- dried amorphous SiO$_2$ with 1.4 × 10¹⁴ free OH/cm² and strained, exposed surface Si, reaction BuSH → SBu* + H* (by S-H scission, opening one of the surface's Si-O bonds; BuSH = butanethiol), A = 1.45 nm² per cell: rev-vdW-DF2//r2SCAN+rVV10 (remark: not checked against measurements; one patch of a glass that a learned potential made; the slab has a lower form) reaction energy to the adsorbed products, relative to the separated reactants -1.85 eV
- reaction Ti(N(CH3)2)2Cl2(g) + 2 SiH3CH3(g) → TiSi2(s) + 2 CH3NCH2(g) + 2 H2(g) + 2 CH4(g) + 2 HCl(g): RPBE//rev-vdW-DF2 (remark: this method missed its lab check, putting depositions too far uphill) reaction energy (electronic) 3.38 eV, Gibbs free energy change at 200 °C for gaseous reactants and products each at 1 bar 0.22 eV, Gibbs free energy change at 300 °C for gaseous reactants and products each at 1 bar -0.37 eV, Gibbs free energy change at 400 °C for gaseous reactants and products each at 1 bar -0.97 eV
- CaF2-type PtAl$_2$: optB88-vdW//rev-vdW-DF2 heat of formation at 298 K from harmonic phonons -0.958 eV atom⁻¹
- NH$_3$-assisted hydrolysis of the Si–N bond in the silicon nitride cluster model Si(OH)$_3$-NHSiH$_3$ in aqueous solution, microsolvated by 3 extra waters, 1 mol/L etchant, associative route: ωB97M-V/SMD//B3LYP-D4 (remark: this method missed its lab check; the change with temperature is unreliable; ωB97M-V's Si-N barriers are far below those from measured etch rates) largest free energy barrier at 80 °C measured from the reactants or any preceding minimum 71.1 kJ mol⁻¹, log10 of the reaction rate per bond in 1/s from the Eyring equation at 80 °C with 1 M etchant 2.3
- Mo interstitial in a-Ru$_{46}$W$_{28}$N$_{26}$, optimized from starting points in the largest free-volume pockets, avg. over sites: PBEsol on r2SCAN geometries (remark: not checked against measurements; a learned potential made the glass) insertion energy relative to bulk Mo 0.04 eV
- WCl$_6$ adsorption complex on clean Co(0001), molecular adsorbate, areal density 1.19 nm⁻²: rev-vdW-DF2 (remark: the same calculation in r2SCAN+rVV10 missed its lab check; partly dissociated, with a bond stretched by over 18%; at best metastable, as a reacted form is lower in r2SCAN+rVV10) E$_{slab}$+ads − E$_{slab}$ − E$_{ads}$,free -2.56 eV
- the gas-phase reaction CH3Br → CH3 + Br: a collision-limit estimate on ωB97M(2)//PBE0-D3(BJ) (remark: not checked against measurements) log10(k∞,max/s⁻¹) at 200 °C -15.8, log10(k∞,max/s⁻¹) at 300 °C -10.1, log10(k∞,max/s⁻¹) at 400 °C -6.1
- amorphous In-Ga-Zn oxide (In:Ga:Zn = 2:3:1), In atom (bonded to 5 O; 2.88 Å from the defect) at an O vacancy holding two H (charge +2; as one H on metal and a hydroxyl; the missing O was bonded to 2 In, 1 Ga and 1 Zn; nearest metals Ga at 1.8 Å, In at 2.2 Å, Zn at 2.5 Å, In at 2.5 Å and In at 3.6 Å): HSE06 on r2SCAN geometries (remark: such values missed their lab check, which had only other elements; a learned potential made the glass; the sign means little, as η is near 1) C_Q (e²qQ/h) of ¹¹⁵In -80 MHz